When a surface Ru atom (bonded to 6 Al and 4 Ru, and to Si of the adsorbate; level with the adsorbate-free surface's top heavy atom) beside reacted SiI4 (split into ISi (on Ru) and 3 × I (on Ru)) on clean RuAl(110) (surface concentration Γ = 1.00 nm⁻²) is calculated with r2SCAN+rVV10 (remark: other products may be lower), the smallest bonded Ru–Al distance is 2.54 Å, the distance from Ru to its farthest bonded Al neighbor is 2.60 Å, the minimum Ru–Ru bond length is 2.96 Å, the longest Ru–Ru bond is 3.04 Å and the Ru(surface)-Si(adsorbate) bond distance is 2.21 Å.